When Mg_Zn–Ag_Zn in zincite (ZnO) (charge -1, atom: Ag with 4 O at 2.28 to 2.30 Å, part of the defect) is calculated with PBEsol ΔSCF on r²SCAN geometries (remark: such values missed their lab check, which had only other elements), the Ag 3d BE shift referenced to the silver-on-zinc defect with charge -1 is 0.05 eV.